DFT results

Task: estimate the r²SCAN result for ScNiB₂ (#63).
Answer: formation energy -0.7 eV/atom

Task: estimate the DD-RSH-CAM result for magnesium carbodiimide (MgCN₂) (#122).
Answer: calculated excess of the least direct gap over the band gap by DD-RSH-CAM 0.00 eV

Q: What does r²SCAN give for LiTi₁₃Al₂₆ (#47)?
A: The largest atomic moment is 0.89 μB, the magnetisation is 0.02 T, the size of the spin polarisation at Fermi level is 1 % and the lead of parallel spins over the best other order is 47 meV per magnetic atom.

Task: estimate the learned potential, on a structure that it relaxed and DFT didn't result for CaAg₆O₈(111) (#225) (slab: large).
Answer: adsorption energy of OH by a learned potential, on a structure that it relaxed and DFT didn't 1.12 eV, adsorption energy of OOH by a learned potential, on a structure that it relaxed and DFT didn't 4.31 eV and adsorption energy of NH3 by a learned potential, on a structure that it relaxed and DFT didn't -0.81 eV

Task: estimate the r2SCAN+rVV10 result for LiSnAsTe (#24).
Answer: calculated band gap 1.2 eV

Task: estimate the r²SCAN result for Zr₂TiN₄ (#10).
Answer: magnetic moment 0.0 μB/atom

Q: What does r2SCAN+rVV10 give for GaTaW₈Se₃S₁₅ (#164)?
A: The bulk modulus is 51 GPa.

Task: estimate the r²SCAN result for A15 Zr₃Au(211).
Answer: work function 3.6 eV